First-principles data

## phosphorus-for-sulfur substitution paired with a neighbouring sulfur vacancy within the same sulfur sublayer of free-standing 1L 2H-WS2
r2SCAN+rVV10 results
remark: not checked against measurements
formation energy when neutral (from black P and α-S): 5.12 eV

## H adatom on free-standing monolayer 2H-WSe2
HSE06 hybrid DFT results
remark: the same atoms are lower as another defect; not checked against measurements
defect formation energy in the neutral charge state, with the chemical potential set by H2 gas: 2.03 eV